At the r²SCAN level, Sr₄Ti₂Ge₃O₁₀ (C2/m) shows an E_f of -2.66 eV/atom.

At the PBE level, U₂Mo (P6/mmm) shows an E_f of 0.04 eV/atom.

According to r²SCAN, Ni₆B₅ (C2) has an E_f of -0.25 eV/atom.

According to r2SCAN+rVV10, NaMg₂InSe₄ (R3̄m) has an E_f of -1.22 eV/atom.

At the PBE level, Lu₃O₄F (R3̄m) shows an E_f of -3.48 eV/atom.

At the r²SCAN level, Y3Mg2CoSi3 (Amm2) shows an E_f of -0.61 eV/atom.

According to r²SCAN, CaZn(CO₃)₂ (R32) (non-spin-polarized) has an E_f of -1.96 eV/atom.

According to r²SCAN, Sc₂FeB₂ (P4/nmm) has an E_f of -0.04 eV/atom.